Computed values

YbPd5 (P6/mmm) by SevenNet-0 (machine-learned potential) → Voigt–Reuss–Hill shear modulus 42.08 GPa, E_VRH 113.3 GPa, elastic constant C11 168.3 GPa, elastic constant C12 90.86 GPa, elastic constant C13 90.11 GPa, elastic constant C33 242.6 GPa
CoPd5 (Cmmm) by PET-OMat-S (machine-learned potential) → Voigt–Reuss–Hill shear modulus 57.28 GPa, E_VRH 153.0 GPa, Poisson's ratio (Voigt–Reuss–Hill average) 0.336, v_L (polycrystal) 4.565 km/s, v_t (polycrystal) 2.269 km/s, elastic Debye temperature θ_D 309.5 K
ScZr3Ru4 (R-3m) by MACE-MPA-0 (machine-learned potential) → Voigt–Reuss–Hill shear modulus 84.28 GPa, E_VRH 218.6 GPa, elastic constant C11 286.2 GPa, elastic constant C12 115.6 GPa, elastic constant C13 137.3 GPa, elastic constant C33 262.4 GPa
Cs8Ag3AuBi4 (C2/m) by PET-OMAD-S (machine-learned potential) → Voigt–Reuss–Hill shear modulus 5.18 GPa, E_VRH 13.71 GPa, largest normal-mode wavenumber at the simulation cell's Brillouin-zone center 169.0 1/cm, mixing enthalpy with respect to Cmcm Cs2AuBi and Cmcm Cs2AgBi 0.727 meV atom⁻¹, Poisson's ratio (Voigt–Reuss–Hill average) 0.323, v_L (polycrystal) 1.819 km/s
NbV2Ga2 (C2/m) by PET-OMat-S (machine-learned potential) → Voigt–Reuss–Hill shear modulus 61.63 GPa, E_VRH 162.1 GPa, Poisson's ratio (Voigt–Reuss–Hill average) 0.315, v_L (polycrystal) 5.589 km/s, v_t (polycrystal) 2.905 km/s, elastic Debye temperature θ_D 390.8 K
HfMnAu4 (P4/mmm) by SevenNet-0 (machine-learned potential) → Voigt–Reuss–Hill shear modulus 22.93 GPa, E_VRH 65.44 GPa, elastic constant C11 159.1 GPa, elastic constant C12 131.2 GPa, elastic constant C13 144.4 GPa, elastic constant C33 223.5 GPa
In4PAsBiSb (Pm) by r2SCAN → Voigt–Reuss–Hill shear modulus 23.31 GPa, E_VRH 60.31 GPa, mixing enthalpy with respect to Amm2 In4PAsSb2 and Amm2 In4PAsBi2 1.802 meV atom⁻¹, Poisson's ratio (Voigt–Reuss–Hill average) 0.294, v_L (polycrystal) 3.691 km/s, v_t (polycrystal) 1.994 km/s
Fe2CoPt3 (P4/mmm) by MACE-MPA-0 (machine-learned potential) → Voigt–Reuss–Hill shear modulus 95.96 GPa, E_VRH 251.0 GPa, elastic constant C11 395.1 GPa, elastic constant C12 109.1 GPa, elastic constant C13 170.1 GPa, elastic constant C33 277.6 GPa
WRhNi6 (I4/mmm) by SevenNet-l3i5 (machine-learned potential) → Voigt–Reuss–Hill shear modulus 77.02 GPa, E_VRH 208.6 GPa, elastic constant C11 349.6 GPa, elastic constant C12 222.2 GPa, elastic constant C13 215.6 GPa, elastic constant C33 232.4 GPa
Cu3AgGe4P4S4 (R3m) by PBEsol → Voigt–Reuss–Hill shear modulus 33.67 GPa, E_VRH 89.03 GPa, elastic constant C11 125.0 GPa, elastic constant C12 66.12 GPa, elastic constant C13 52.69 GPa, elastic constant C33 158.9 GPa
Sr2ZrMnO6 (Fm-3m) by PBEsol (remark: not the ground state) → Voigt–Reuss–Hill shear modulus 103.8 GPa, E_VRH 261.3 GPa, elastic constant C11 356.5 GPa, elastic constant C12 91.62 GPa, elastic constant C44 88.19 GPa, highest spin magnetic moment among all atomic sites 2.459 μ_B
Ba2SrCaSe4 (P2/m) by PET-MAD-S 1.6 (machine-learned potential) → Voigt–Reuss–Hill shear modulus 27.77 GPa, E_VRH 68.73 GPa, Poisson's ratio (Voigt–Reuss–Hill average) 0.237, v_L (polycrystal) 4.181 km/s, v_t (polycrystal) 2.454 km/s, elastic Debye temperature θ_D 254.2 K